{"formula": "monoclinic Ce₂HfO₅", "sg": "C2/c, #15", "xc": "r2SCAN meta-GGA", "incompressibility [GPa]": 146}
{"formula": "tetragonal KAg₃Bi₃AuCr₁₆O₅₆", "sg": "I4, #79", "xc": "r2SCAN meta-GGA", "atomic volume [Å3/atom]": 15}
{"formula": "tetragonal NaW₃Si₆", "sg": "P4/mmm, #123", "xc": "r²SCAN+rVV10", "net spin moment [μ_B/atom]": 0.0}
{"formula": "hexagonal ScNbN₂", "sg": "P6₃/mmc, #194", "case": "(101̄0) slab", "xc": "r2SCAN meta-GGA", "E_surf [J/m2]": 2.4}
{"formula": "monoclinic ThFeGe₂", "sg": "P2₁/m, #11", "case": "(101̄) slab", "xc": "r2SCAN meta-GGA", "WF [eV]": 3.4}
{"formula": "monoclinic LiMgScNb₆O₁₁", "sg": "P2₁/m, #11", "case": "(001) slab", "xc": "r2SCAN meta-GGA", "remark": "on (001), C next to Sc, H to O and Sc", "r2SCAN activation energy for CH₄ dissociation from the gas phase [eV]": 0.24, "kinetic barrier to dissociation of surface-bound CH₄ with the r2SCAN meta-GGA [eV]": 0.56, "E_TS for CH₄ dissociation in r2SCAN [eV]": 0.24}
{"formula": "ScTaO4", "sg": "C2/m", "xc": "r2SCAN meta-GGA", "net spin moment [μ_B/atom]": 0.0}
{"formula": "monoclinic Pb₂Gd₂₂O₃₅", "sg": "P2/m, #10", "xc": "r2SCAN meta-GGA", "computed energy band gap [eV]": 1.5}
{"formula": "rhombohedral gallium fluoride", "sg": "R3̄c, #167", "case": "interstitial H atom", "xc": "the study of a defect in DD-RSH-CAM (with r²SCAN+rVV10's lattice and size correction)", "depth of the hydrogen interstitial donor level below the conduction band edge, from DD-RSH-CAM [eV]": 2.57, "E_A − E_VBM of the defect (DD-RSH-CAM) [eV]": 10.01, "min(E_T − E_V, E_C − E_T) for the deepest defect level in DD-RSH-CAM [eV]": 2.57, "DD-RSH-CAM formation energy of H_i⁺ at the VBM referenced to H₂ gas [eV]": -6.71}
{"formula": "cubic HoPd₂Pb", "sg": "Fm3̄m, #225", "case": "(211) slab", "xc": "r2SCAN meta-GGA", "WF [eV]": 3.7}
{"formula": "tetragonal ZrZnAl₂", "sg": "P4/mmm, #123", "xc": "r2SCAN meta-GGA", "atomic volume [Å3/atom]": 17}
{"formula": "Ba9Zn8C48", "sg": "P-6m2", "xc": "r²SCAN+rVV10", "net spin moment [μ_B/atom]": 0.0}
{"formula": "monoclinic GeSi₂O₆", "sg": "C2, #5", "xc": "r²SCAN+rVV10, without spin-orbit coupling, over all directions", "electron band mass [m_e]": 0.52}
{"formula": "monoclinic Ti₉O₂N₈", "sg": "C2/m, #12", "case": "(203̄) slab", "xc": "r2SCAN meta-GGA", "WF [eV]": 3.0}
{"formula": "MgZn4Al10O20", "sg": "R3m", "xc": "r2SCAN meta-GGA", "formation energy from the elements [eV per atom]": -2.9}
{"formula": "CoPt2", "sg": "P-3m1", "case": "(0001) surface, slab: large", "xc": "r2SCAN meta-GGA", "energy of adsorption of H₂O (r²SCAN meta-GGA) [eV]": -0.32}
{"formula": "monoclinic PbSn₉O₂₀", "sg": "P2/m, #10", "xc": "r²SCAN+rVV10", "formation energy from the elements [eV per atom]": -1.9}
{"formula": "tetragonal MoGeSi", "sg": "P4/nmm, #129", "case": "(001) slab", "xc": "r2SCAN meta-GGA", "WF [eV]": 4.6}
{"formula": "orthorhombic CsMgVO₄", "sg": "Pnma, #62", "xc": "r2SCAN meta-GGA", "net spin moment [μ_B/atom]": 0.0}
{"formula": "tetragonal CdAl₂GeAs₄", "sg": "P4̄2m, #111", "xc": "r2SCAN meta-GGA", "net spin moment [μ_B/atom]": 0.0}
{"formula": "monoclinic Bi₅Nb₃O₁₆", "sg": "P2, #3", "case": "(001) slab, alternative termination", "xc": "r2SCAN meta-GGA", "remark": "may be polar", "E_surf [J/m2]": 1.1}
{"formula": "6H-SiC", "sg": "P63mc", "xc": "r2SCAN meta-GGA", "computed energy band gap [eV]": 2.4, "experiment": "band gap 2.86 eV (6H, 300 K)"}
{"formula": "tetragonal Zn₄GeTe₅", "sg": "I4̄, #82", "case": "(210) slab", "xc": "r²SCAN+rVV10", "valence band maximum below the vacuum level [eV]": 5.0}
{"formula": "orthorhombic Sc₄Ge₇Cl", "sg": "Cmcm, #63", "xc": "DFT (PBEsol)", "incompressibility [GPa]": 85}
{"formula": "trigonal NaHf₂NS₂", "sg": "P3̄m1, #164", "xc": "r2SCAN meta-GGA", "formation energy from the elements [eV per atom]": -1.7}
{"formula": "ZnTiGeO5", "sg": "Cc", "case": "no spin", "xc": "r2SCAN meta-GGA", "formation energy from the elements [eV per atom]": -2.3}
{"formula": "monoclinic SnP₄O₁₁", "sg": "C2/m, #12", "xc": "r²SCAN+rVV10", "self-trapping energy E_ST of a hole [eV]": 1.23, "position of the hole polaron level relative to the valence band edge [eV]": 2.70}
{"formula": "orthorhombic NaLiNb₂Te₄", "sg": "Pnnm, #58", "xc": "r²SCAN+rVV10", "formation energy from the elements [eV per atom]": -0.8}
{"formula": "orthorhombic TlInCl₂", "sg": "Amm2, #38", "case": "(100) slab", "xc": "r²SCAN+rVV10", "remark": "perhaps lowered by a distortion", "E_surf [J/m2]": 0.2}
{"formula": "orthorhombic CaAlCrO₄", "sg": "Pnma, #62", "case": "(001) slab", "xc": "r2SCAN meta-GGA", "E_surf [J/m2]": 1.5}
{"formula": "rhombohedral Ca₂CuO₂Br", "sg": "R3̄m, #166", "xc": "HSE06 hybrid DFT", "computed direct band gap [eV]": 4.26, "computed SOC-corrected band gap [eV]": 4.18, "calculated density [g/cc]": 3.69, "decomposition energy (negative if stable) [meV/atom]": -16}
{"formula": "hexagonal LiInN", "sg": "P6̄m2, #187", "xc": "r2SCAN meta-GGA", "calculated density [g/cc]": 5.66, "decomposition energy (negative if stable) [meV/atom]": 62, "cohesive energy per atom [eV per atom]": 3.22}